Simulation summary

formula	symmetry	system	theory	electron work function [eV]
Co2NiTe6	P-31m	sheet, 1 ML	HSE06	5.39